Computed values

Calculations on the band of the O-H stretch of OH bonded to Si (one mode per cell) at the reacting site after the step O-HfCl3* + MeNH2 → O-HfCl2(NHMe)* + HCl (earlier: HfCl4 binds at O-H and loses Cl as HCl) on α-cristobalite SiO2(101) with 4.9 single silanols per nm² (1.6 nm² cell) with r²SCAN+rVV10 (remark: the product may have lower forms) yield a mean length of the stretching bonds of 0.961 Å and a Cartesian force constant between the bond's two atoms (along the bond) of 50.1 eV/Å².

Calculations on an O atom (bonded to 1 In and 2 Ga at 1.82 to 2.11 Å) in amorphous In-Ga-Zn oxide (In:Ga:Zn = 1:3:2) (defect-free, quenched sample 6) with LAK on r²SCAN geometries (remark: such values missed their lab check; a learned potential made the glass) yield a quadrupole coupling C_Q of ¹⁷O of 3.85 MHz.

Calculations on gaseous SiHMe(OEt)2 (name: diethoxy(methyl)silane (DEMS)) with binary-encounter-Bethe (BEB) theory on G0W0 levels//ωB97X-D3(BJ) (remark: not checked against measurements) yield a total electron-impact ionization cross section at 12 eV of 0.316 Å², a total electron-impact ionization cross section at 15 eV of 2.07 Å², a total electron-impact ionization cross section at 20 eV of 6.79 Å², a total electron-impact ionization cross section at 30 eV of 14.0 Å², a total electron-impact ionization cross section at 50 eV of 20.0 Å² and a total electron-impact ionization cross section at 70 eV of 21.5 Å².

With RPBE//rev-vdW-DF2, we obtain for CH3CCHC(ads) → CH2CCHC(ads) + H(ads) on the Rh(100) surface an activation barrier from the adsorbed reactant of 0.76 eV.

With LAK on r²SCAN geometries, we obtain for an In atom (bonded to 5 O and 1 H; to 6 O without the defect; 2.23 Å from the defect) at an O vacancy holding one H (charge -1; as H on metal; the missing O was bonded to 3 In and 1 Ga; nearest metals In at 2.0 Å, Ga at 2.1 Å, In at 2.2 Å, In at 2.2 Å and Zn at 3.3 Å) in In-Ga-Zn oxide (amorphous, 3:1:2 metal atomic ratio) (remark: such values missed their lab check, which had only other elements; a learned potential made the glass; it may ionize in a larger cell; metals trap two of the electrons, and in HSE06 such forms are almost never as stable as charge +1) a quadrupole coupling C_Q of ¹¹⁵In of 200 MHz.

Calculations on a vacancy on an O site with N incorporated, near the interface of SiO2 on Si(001) (structure model 3) (0.4 Å from interface 1 on the amorphous SiO2 side) with r2SCAN (remark: one site in one model; the defect moves or rebonds away from this site; its rebonding leaves an atom further out short of a bond; the same calculation in HSE06 missed its lab check) yield a transition level above valence band of Si (+1/0) of 0.52 eV.

With transition-state theory with Eckart tunneling on PBE0-D3(BJ)//ωB97X-D3(BJ), we obtain for gas-phase ligand exchange between B(CH3)3 and GeH4 to form BH(CH3)2 and GeH3CH3 (remark: not checked against measurements) a log10 of the rate constant in cm³ molecule⁻¹ s⁻¹ (100 °C, high-pressure limit) of -32.6, a log10 of the rate constant in cm³ molecule⁻¹ s⁻¹ (200 °C, high-pressure limit) of -28.6, a log10 of the rate constant in cm³ molecule⁻¹ s⁻¹ (300 °C, high-pressure limit) of -26.0 and a log10 of the rate constant in cm³ molecule⁻¹ s⁻¹ (400 °C, high-pressure limit) of -24.1.

Calculations on substitutional Ag on the Hf site in ordered Hf0.5Zr0.5O2 (P-1) (alloy with ordered site occupancies) with r²SCAN with HSE06 band edges yield a zero phonon line (hole capture at charge -3) of 2.96 eV, a relaxation energy (hole capture at charge -3) of 0.92 eV, a mean phonon energy (hole capture at charge -3) of 57 meV, a classical barrier to nonradiative capture (hole capture at charge -3) of 1.13 eV and an emission width at 300 K (hole capture at charge -3) of 0.60 eV.

With B3LYP-D4/C-PCM, we obtain for the aqueous etch step in which H2O cleaves the Ge-Ge bond of GeH2(OH)-GeH3 (cluster model of Ge) with assistance from H3PO4 (1 M etchant, +3 explicit H2O, direct reaction, no adduct formed) (remark: this method missed its lab check; ωB97M-V's barriers for Ge and SiGe are far above those from measured etch rates) a Gibbs energy rise at 25 °C (between the two points that set ωB97M-V's barrier) of 153.3 kJ/mol.

Calculations on the monoanion [Ta(C3H2O4)(C3H3O4)(OH)3]⁻ in water solution (distorted octahedral, singlet, ligand bound by 3 carboxyl O, protonated at carboxyl O; ligand, in any protonation state: malonate) with B3LYP-D4/C-PCM with no outer waters yield a shortest bond length from Ta to the ligand's carboxyl O of 2.048 Å, a longest bond length from Ta to the ligand's carboxyl O of 2.186 Å, a shortest bond length from Ta to hydroxide of 1.913 Å and a longest bond length from Ta to hydroxide of 1.918 Å.

With HSE06, we obtain for a defect pair of substitutional Al on the Si site and substitutional Al on the Si site in 4H-carborundum (4H polytype, charge 0, spin 1, on the quasi-cubic site of Si and the quasi-cubic site of Si, about Cs symmetry, nucleus: Si with 4 C at 1.84 to 1.89 Å, 1.84 Å from the atom with the most spin) (remark: the ground state is unsure; probably depends on the cell's size; the isotropic part lacks core polarization) a principal ²⁹Si hyperfine value (smallest in size) of 14.0 MHz, a principal ²⁹Si hyperfine value (middle in size) of 15.9 MHz and a principal ²⁹Si hyperfine value (largest in size) of 16.0 MHz.

Calculations on a single Pd adatom at a B step (with a triangular microfacet) of Au(111) with transition-state theory on RPBE with r²SCAN+rVV10's prefactor (remark: the same calculation in r2SCAN+rVV10 missed its lab check on barriers; only a scale, as the barrier is under 3 kT) yield a rate per path of hopping on the terrace (25 °C) of 1.7e+11 s⁻¹, a rate per path of hopping on the terrace (100 °C) of 2.9e+11 s⁻¹, a rate per path of hopping on the terrace (250 °C) of 5.2e+11 s⁻¹ and a rate per path of hopping on the terrace (400 °C) of 7.2e+11 s⁻¹.

Calculations on CH3O adsorbed on Ru(0001) precovered with 9.8 CO per nm² (1.02 nm² cell) with r²SCAN+rVV10//rev-vdW-DF2 (remark: the same calculation in rev-vdW-DF2 missed its lab check on clean surfaces) yield a formation energy (against CH4(g), H2O(g) and H2(g)) of 0.16 eV and a change in adsorption energy from the clean surface (positive if weaker) of -0.16 eV.

With HSE06 on r²SCAN geometries, we obtain for GaN (gallium mononitride) (F-43m) (sheared along [11-2] on (111), cell otherwise free to relax) (remark: the same calculation in r2SCAN missed its lab check; another distortion may set in much earlier) an ideal shear strength (estimated at r2SCAN's peak strain) of 17.9 GPa.

With LAK on r²SCAN geometries, we obtain for an O atom (bonded to 1 Ga and 3 Zn; 3.46 Å from the defect) at an O vacancy with one H 4.2 Å away (charge -1; as H on metal; the missing O was bonded to 4 Zn; the metals nearest to the vacant site are Zn at 1.5 Å, Zn at 1.7 Å, In at 2.1 Å, Zn at 2.7 Å and Zn at 3.3 Å) in In-Ga-Zn oxide (amorphous, 1:1:4 metal atomic ratio) (remark: such values missed their lab check; a learned potential made the glass; it may ionize in a larger cell; metals trap two of the electrons, and in HSE06 such forms are almost never as stable as charge +1) a quadrupole coupling C_Q of ¹⁷O of 2.19 MHz.

With HSE06 ΔSCF on r²SCAN geometries, we obtain for an O atom (neighbours In at 2.08 Å (which has 6 O), In at 2.09 Å (6 O), In at 2.14 Å (6 O)) in In-Ga-Zn oxide (amorphous, 2:3:1 metal atomic ratio) (no defects, quench #7) (remark: not checked against measurements; a learned potential made the glass) a core-level O 1s binding-energy shift (relative to its element's mean in the defect-free film) of -0.60 eV.